Calculated properties

At the PBE+U level, SrNi<sub>4</sub>O<sub>7</sub> in C2/c shows an E<sub>f</sub> of -1.2 eV per atom.